Simulation summary

1. OH-terminated amorphous SiO₂ (4.1 OH nm⁻²), reaction WF6 → WF5* + F* at a full inhibitor layer of acetic acid (bound by AcOH + OH* → C2H3O2* + H2O; 3.4 per nm²), 1.45 nm² supercell, gas pressure 10 Pa: transition-state theory on rev-vdW-DF2//r2SCAN+rVV10 (remark: not checked against measurements; one patch of a glass that a learned potential made; the slab has a lower form; with estimated vibrations) lg(k/s⁻¹) for the reaction starting from the adsorbed state, 400 °C 2.1
2. OH-terminated amorphous Al₂O₃ (7.2 OH nm⁻²), reaction O-H* + Ru(EtCp)2 → O-Ru(EtCp)* + EtCpH (Ru(EtCp)2 = bis(ethylcyclopentadienyl)ruthenium) at a full inhibitor layer of butylphosphonic acid (bound by BuPO3H2 + OH* → PC4H10O3* + H2O; 5.4 per nm²), less one molecule per cell,, 1.11 nm² supercell, gas pressure 10 Pa: transition-state theory on rev-vdW-DF2//r2SCAN+rVV10 (remark: not checked against measurements; a structure isn't fully relaxed; from a constrained structure, not a true saddle; one patch of a glass that a learned potential made; the reference layer relaxed to a lower form; the slab has a lower form; with estimated vibrations) lg(k/s⁻¹) for the reaction starting from the adsorbed state, 250 °C -51.0
3. Si(100)-(2×1), with one H on each dimer atom, reaction Mo(NMe2)4 → Mo(NMe2)3* + NMe2* (opening one of the surface's Si-Si bonds; Mo(NMe2)4 = tetrakis(dimethylamido)molybdenum), 1.18 nm² cell, gas at 10 Pa: transition-state theory on optB88-vdW//r2SCAN+rVV10 (remark: r2SCAN+rVV10 missed its lab check on sticking probabilities; a higher saddle may lie on the way; a structure isn't fully relaxed; an electron probably moves on adsorption; an unconfirmed saddle; with estimated vibrations) lg(k/s⁻¹) for the reaction starting from the adsorbed state, 250 °C 3.3
4. Cu₂O(100) slab with 5.6 bridge-bonded OH per nm² (native Cu oxide model), reaction O-H* + Ru(PhEt)(Et-chd) → O-Ru(Et-chd)(PhEt·H)* (Ru(PhEt)(Et-chd) = (1-ethyl-1,4-cyclohexadiene)(ethylbenzene)ruthenium), 1.43 nm² supercell, gas pressure 10 Pa: transition-state theory on optB88-vdW//r2SCAN+rVV10 (remark: r2SCAN+rVV10 missed its lab check on sticking probabilities; a lower path may exist; crowded by its periodic images; with estimated vibrations) lg(k/s⁻¹) for the reaction starting from the adsorbed state, 250 °C -2.7
5. NH₂/NH-terminated amorphous Si₃N₄ (4.3 NH₂/nm², 4.3 NH/nm²), reaction ZrCl4 → ZrCl3* + Cl*, 1.16 nm² supercell, gas pressure 10 Pa: transition-state theory on optB88-vdW//r2SCAN+rVV10 (remark: r2SCAN+rVV10 missed its lab check on sticking probabilities; its edge-sharing tetrahedra may be unusually reactive; one patch of a glass that a learned potential made; the slab has a lower form; with estimated vibrations) lg(k/s⁻¹) for the reaction starting from the adsorbed state, 250 °C 0.1
6. bare W(110), reaction [C5H14NSi]* + AlCl3 → Cl* + [C5H14NSi]AlCl2* at a full inhibitor layer of (dimethylamino)trimethylsilane (bound by SiMe3(NMe2) → SiC5H14N* + ½ H2; 2.0 per nm²), 1.48 nm² cell, gas at 10 Pa: transition-state theory on rev-vdW-DF2//r2SCAN+rVV10 (remark: not checked against measurements; a higher saddle may lie on the way; from a constrained structure, not a true saddle; with estimated vibrations) lg(k/s⁻¹) for the reaction starting from the adsorbed state, 250 °C -3.4
7. amorphous HfO2 with 6.7 OH per nm², reaction EtOH → OEt* + H* (by O-H scission; EtOH = ethanol), 1.19 nm² cell, gas at 10 Pa: transition-state theory on ωB97M-V//r2SCAN+rVV10 (remark: r2SCAN+rVV10 missed its lab check on sticking probabilities; one patch of a glass that a learned potential made; with estimated vibrations) lg(k/s⁻¹) for the reaction starting from the adsorbed state, 250 °C 7.7
8. bare ruthenium(0001), reaction Hf(NMe2)4 → Hf(NMe2)3* + NMe2* (Hf(NMe2)4 = tetrakis(dimethylamido)hafnium) at a full inhibitor layer of 3-hexyne (bound by hexyne → C6H9* + ½ H2; 3.2 per nm²), less one molecule per cell,, 1.57 nm² supercell, gas pressure 10 Pa: transition-state theory on rev-vdW-DF2//r2SCAN+rVV10 (remark: not checked against measurements; from a constrained structure, not a true saddle; with estimated vibrations) lg(k/s⁻¹) for the reaction starting from the adsorbed state, 250 °C -11.5